DFT results

PBEsol run on K₂PRb in Fm3̄m (remark: doubtful) finished: static relative permittivity = 19.3
PBEsol run on H₃LiMg in R3c finished: static relative permittivity = 10.5
PBEsol run on Al₂O₆W in P3̄1m, ε_biax = -3.6% in the (0001) plane, all other strains zero finished: static relative permittivity = 18.3
PBEsol run on YBiO2Se in Cmcm finished: static relative permittivity = 45.9
r2SCAN run on wurtzite GaN in P63mc, +3% biaxial strain in the (11-20) plane, other dimensions held finished: static relative permittivity = 10.9 [lab value: unstrained GaN (wurtzite, P63mc): static permittivity 9]
PBEsol run on As₃GePSiZn₂ in P1 (remark: doubtful) finished: static relative permittivity = 15.4
PBEsol run on Cu₄S₄Zr in I4̄2m, -1.6% equibiaxial strain in (110) finished: static relative permittivity = 10.7
PBEsol run on ClF₃N₄Th₄ in Cm finished: static relative permittivity = 14.9
r2SCAN run on F₆He₂MgTi in Fm3̄m finished: static relative permittivity = 6.2
r2SCAN run on Cs3NaMoWO8 in P3m1, -0.5% biaxial strain in the (0001) plane finished: static relative permittivity = 8.0
PBEsol run on BrN₃Sr in P2₁/m finished: static relative permittivity = 9.0
r2SCAN run on AsCa₄Mg₂Sb₃ in Cm, with the lattice vectors of Sr₄Mg₂Sb₃As finished: static relative permittivity = 19.7
PBEsol run on Be₃HgTe₄ in P4̄3m, +1.5% equibiaxial strain in (110) (remark: doubtful) finished: static relative permittivity = 11.7
PBEsol run on Ba₃Hf₂O₇ in I4/mmm, -0.75% equibiaxial strain in (100) finished: static relative permittivity = 35.8
PBEsol run on BaZrF6 in Cmme finished: static relative permittivity = 11.7
LDA run on AgAlS2 in P-4m2 finished: static relative permittivity = 8.2